First-principles data

| Compound | Symmetry | Case | Theory | Remark | Surface energy per unit area [J m⁻²] |
|---|---|---|---|---|---|
| zinc-blende AlP | F-43m | (110) surface, 9.7 Å film | PBE+D3(BJ) | doubtful: it includes the strain energy of another functional's geometry | 1.17 |
| cubic HfTe2 (hafnium ditelluride) | Fd-3m, cubic | (001) facet, thickness t = 5.6 Å | PBEsol | - | 0.45 |